Computed values

Compound  Space group  Method  Result
BiSr2Cs5Sb2  I4mm, tetragonal  PBE  highest zone-centre vibration of the computed cell 109.8 cm⁻¹; energy of mixing from Cs5Sr2Sb3 and Cs5Sr2Bi3 in the I4/mmm structure 5.857 meV/atom
Nb2NaKO6  R3, rhombohedral  PBE  highest zone-centre vibration of the computed cell 883.0 cm⁻¹; energy of mixing from NaNbO3 and KNbO3 in the R3c structure 10.49 meV/atom
BaSrZr2O6  Imm2  rigid-ion Morse (force field)  highest zone-centre vibration of the computed cell 944.2 cm⁻¹; energy of mixing from SrZrO3 and BaZrO3 in the Imma structure 9.073 meV/atom
Hg4Te3Se  P-43m  PBE  highest zone-centre vibration of the computed cell 135.9 cm⁻¹; energy of mixing from HgSe and HgTe in the F-43m structure 8.116 meV/atom
Ba3Rb  P6_3/mmc, hexagonal  PET-MAD-S 1.6 (machine-learned potential)  highest zone-centre vibration of the computed cell 68.77 cm⁻¹
Bi8O8Te3Se  C2/m, monoclinic  PBEsol  highest zone-centre vibration of the computed cell 438.7 cm⁻¹; energy of mixing from Bi2O2Se and Bi2O2Te in the I4/mmm structure 5.582 meV/atom
ZrHfLaNaO6  Cm, monoclinic  SevenNet-0 (machine-learned potential)  highest zone-centre vibration of the computed cell 762.8 cm⁻¹; energy of mixing from NaLaZr2O6 and NaLaHf2O6 in the Imm2 structure -0.397 meV/atom
GaAlPAs  Cm, monoclinic  PBE  highest zone-centre vibration of the computed cell 404.5 cm⁻¹; energy of mixing from Ga2PAs and Al2PAs in the P3m1 structure 6.006 meV/atom